formula; system; theory; remark; result
a single Cu adatom on W(110) with Ti in a quarter of its top layer; -; r²SCAN+rVV10; "not checked against measurements; the added element's arrangement is assumed"; lowest-barrier direction's hop activation energy 0.540 eV
F–Cu pair (neutral atoms, isolated); lowest state found, head-on (180° c.m. scattering), c.m. energies; scalar-relativistic MP2; not checked against measurements; "closest-approach distance at 1 eV 1.292 Å; closest-approach distance at 3 eV 1.250 Å; closest-approach distance at 10 eV 1.151 Å; closest-approach distance at 30 eV 1.000 Å; closest-approach distance at 100 eV 0.783 Å; closest-approach distance at 300 eV 0.580 Å"